crystal  space group  theory  result  experiment
C4H16B10  C2/c  r2SCAN+rVV10 shifted to the HSE06 gap  refractive index at long wavelengths 1.74; electronic permittivity 3.03; refractive index at 589 nm 1.76; birefringence at long wavelengths 0.028; birefringence at 589 nm 0.031; Abbe number 48  -
BaB2S4  R-3c  r2SCAN+rVV10 shifted to the HSE06 gap  refractive index at long wavelengths 2.10; electronic permittivity 4.40; refractive index at 589 nm 2.19; birefringence at long wavelengths 0.359; birefringence at 589 nm 0.418; Abbe number 17  -
BaSn2Cl6  C2/m  r2SCAN+rVV10 shifted to the HSE06 gap  refractive index at long wavelengths 1.99; electronic permittivity 3.98; refractive index at 589 nm 2.07; birefringence at long wavelengths 0.158; birefringence at 589 nm 0.204; Abbe number 17  -
RbLiScF5  C2/c  r2SCAN shifted to the HSE06 gap  refractive index at long wavelengths 1.41; electronic permittivity 1.99; refractive index at 589 nm 1.42; birefringence at long wavelengths 0.022; birefringence at 589 nm 0.023; Abbe number 91  -
BaLaMgTaO6  F-43m  r2SCAN shifted to the HSE06 gap  refractive index at long wavelengths 2.05; electronic permittivity 4.20; refractive index at 589 nm 2.09; Abbe number 37; onset of direct absorption at 1 per μm 5.22 eV; calculated onset above band gap 0.12 eV  -
YMgScS4  Imma  r2SCAN shifted to the HSE06 gap  refractive index at long wavelengths 2.31; electronic permittivity 5.32; refractive index at 589 nm 2.44; birefringence at long wavelengths 0.019; birefringence at 589 nm 0.032; onset of direct absorption at 1 per μm 3.14 eV  -
Rb2NaInO3  Cmme  r2SCAN shifted to the HSE06 gap  refractive index at long wavelengths 1.75; electronic permittivity 3.06; refractive index at 589 nm 1.80; birefringence at long wavelengths 0.026; birefringence at 589 nm 0.030; Abbe number 17  -
C10H18N8NiO2  P-1  r2SCAN+rVV10 shifted to the HSE06 gap  refractive index at long wavelengths 1.81; electronic permittivity 3.28; refractive index at 589 nm 1.88; birefringence at long wavelengths 0.428; birefringence at 589 nm 0.529; Abbe number 11  -
KSn3Cl7  C2/m  r2SCAN+rVV10 shifted to the HSE06 gap  refractive index at long wavelengths 2.15; electronic permittivity 4.62; refractive index at 589 nm 2.27; birefringence at long wavelengths 0.140; birefringence at 589 nm 0.189; Abbe number 12  -
Ti3TeO8  P1  r2SCAN shifted to the HSE06 gap  refractive index at long wavelengths 1.86; electronic permittivity 3.45; refractive index at 589 nm 1.90; birefringence at long wavelengths 0.169; birefringence at 589 nm 0.190; Abbe number 25  -
InGa2F9  P321  r2SCAN shifted to the HSE06 gap  refractive index at long wavelengths 1.46; electronic permittivity 2.13; refractive index at 589 nm 1.47; birefringence at long wavelengths 0.011; birefringence at 589 nm 0.012; Abbe number 86  -
TbYSi2O7  C2  r2SCAN shifted to the HSE06 gap  refractive index at long wavelengths 1.71; electronic permittivity 2.93; refractive index at 589 nm 1.73; birefringence at long wavelengths 0.054; birefringence at 589 nm 0.056; Abbe number 64  -
monoclinic KH2PO4  P21  r2SCAN shifted to the HSE06 gap  refractive index at long wavelengths 1.51; electronic permittivity 2.27; refractive index at 589 nm 1.52; birefringence at long wavelengths 0.034; birefringence at 589 nm 0.035; Abbe number 87  KH2PO4 (I-42d): electronic permittivity 2.16 (single crystal, at 500 nm, along c, square of index near 500 nm, not long-wavelength limit), size of the birefringence 0.0339 (at 1064 nm); KH2PO4 (tetragonal, I-42d): refractive index 1.51 (298 K)
KTiHF6  P1  r2SCAN shifted to the HSE06 gap  refractive index at long wavelengths 1.46; electronic permittivity 2.13; refractive index at 589 nm 1.47; birefringence at long wavelengths 0.058; birefringence at 589 nm 0.061; Abbe number 57  -
Bi2Ge2O7  C2/m  r2SCAN shifted to the HSE06 gap + SOC  refractive index at long wavelengths 2.09; electronic permittivity 4.39; refractive index at 589 nm 2.17; birefringence at long wavelengths 0.112; birefringence at 589 nm 0.128; Abbe number 18  -
Ba3Sc2UO9  P-3m1  r2SCAN shifted to the HSE06 gap  refractive index at long wavelengths 2.02; electronic permittivity 4.10; refractive index at 589 nm 2.07; birefringence at long wavelengths 0.003; birefringence at 589 nm 0.004; Abbe number 32  -
Na2EuIO6  P21/c  r2SCAN shifted to the HSE06 gap  refractive index at long wavelengths 1.81; electronic permittivity 3.28; refractive index at 589 nm 1.86; birefringence at long wavelengths 0.040; birefringence at 589 nm 0.054; Abbe number 19  -
C2H6AuO2PS2  P-1  r2SCAN+rVV10 shifted to the HSE06 gap  refractive index at long wavelengths 1.97; electronic permittivity 3.86; refractive index at 589 nm 2.05; birefringence at long wavelengths 0.235; birefringence at 589 nm 0.354; Abbe number 12  -
Ba(OH)Br  P63mc  r2SCAN shifted to the HSE06 gap  refractive index at long wavelengths 1.70; electronic permittivity 2.89; refractive index at 589 nm 1.73; birefringence at long wavelengths 0.012; birefringence at 589 nm 0.011; Abbe number 40  -
CsDy2Ag3Te5  Cmcm  r2SCAN+rVV10 shifted to the HSE06 gap  refractive index at long wavelengths 2.88; electronic permittivity 8.32; refractive index at 589 nm 3.52; birefringence at long wavelengths 0.156; birefringence at 589 nm 0.220; onset of direct absorption at 1 per μm 2.09 eV  -
Tl2PdF5  P4/mmm  r2SCAN shifted to the HSE06 gap  refractive index at long wavelengths 1.98; electronic permittivity 3.93; refractive index at 589 nm 2.19; birefringence at long wavelengths 0.602; birefringence at 589 nm 1.041; onset of direct absorption at 1 per μm 3.01 eV  -
Tl2CuCl2F2  Cmce  r2SCAN+rVV10 shifted to the HSE06 gap  refractive index at long wavelengths 2.01; electronic permittivity 4.06; refractive index at 589 nm 2.11; birefringence at long wavelengths 0.160; birefringence at 589 nm 0.252; onset of direct absorption at 1 per μm 2.68 eV  -
Ag4IBr2Cl  I-42m  r2SCAN+rVV10 shifted to the HSE06 gap  refractive index at long wavelengths 2.01; electronic permittivity 4.02; refractive index at 589 nm 2.11; birefringence at long wavelengths 0.023; birefringence at 589 nm 0.024; onset of direct absorption at 1 per μm 2.48 eV  -
PbZrSiO5  C2/c  r2SCAN shifted to the HSE06 gap  refractive index at long wavelengths 2.01; electronic permittivity 4.03; refractive index at 589 nm 2.05; birefringence at long wavelengths 0.056; birefringence at 589 nm 0.059; Abbe number 31  -
Li4SrN2  I41/amd  r2SCAN shifted to the HSE06 gap  refractive index at long wavelengths 2.29; electronic permittivity 5.23; refractive index at 589 nm 2.68; birefringence at long wavelengths 0.077; birefringence at 589 nm 0.310; onset of direct absorption at 1 per μm 2.10 eV  -
Cm2O3  P-3m1  r2SCAN shifted to the HSE06 gap  refractive index at long wavelengths 2.17; electronic permittivity 4.72; refractive index at 589 nm 2.22; birefringence at long wavelengths 0.022; birefringence at 589 nm 0.023; Abbe number 32  -
Cs2USCl5  I4mm  r2SCAN+U shifted to the HSE06 gap  refractive index at long wavelengths 1.81; electronic permittivity 3.27; refractive index at 589 nm 1.87; birefringence at long wavelengths 0.143; birefringence at 589 nm 0.189; Abbe number 16  -
Ni3(PO4)2  Cmce  r2SCAN+U shifted to the HSE06 gap  refractive index at long wavelengths 1.83; electronic permittivity 3.34; refractive index at 589 nm 1.85; birefringence at long wavelengths 0.023; birefringence at 589 nm 0.024; Abbe number 49  -
lisiguangite (BiCuPtS3)  -  r2SCAN shifted to the HSE06 gap  refractive index at long wavelengths 3.83; electronic permittivity 14.7; refractive index at 589 nm 4.40; birefringence at long wavelengths 0.234; birefringence at 589 nm 0.279; onset of direct absorption at 1 per μm 1.41 eV  -
Rb2CaCrCl6  I4/mmm  r2SCAN+U+rVV10 shifted to the HSE06 gap  refractive index at long wavelengths 1.66; electronic permittivity 2.74; refractive index at 589 nm 1.68; birefringence at long wavelengths 0.019; birefringence at 589 nm 0.022; Abbe number 44  -
Ce(NH3)3Cl3  P-1  r2SCAN+rVV10 shifted to the HSE06 gap  refractive index at long wavelengths 1.55; electronic permittivity 2.40; refractive index at 589 nm 1.56; birefringence at long wavelengths 0.012; birefringence at 589 nm 0.013; Abbe number 74  -
Na2NiH6  Fm-3m  r2SCAN shifted to the HSE06 gap  refractive index at long wavelengths 1.81; electronic permittivity 3.27; refractive index at 589 nm 1.86; Abbe number 23; onset of direct absorption at 1 per μm 5.20 eV; calculated onset above band gap 1.09 eV  -